With PBEsol, we obtain for FeTaO₄ [No. 119] (biaxially strained by -2.4% in the (001) plane) (remark: doubtful: the result may have an error that comes from the set-up or the analysis) a largest spin moment on one atom of 3.565 μB. In experiments on unstrained FeTaO4 (P42/mnm), the ordered moment is 2.96 μB (for Fe, 77 K).
With PBEsol+SOC, we obtain for MgNiO₂ [No. 47] a largest spin moment on one atom of 1.239 μB and a largest orbital moment on one atom, in size of 0.117 μB.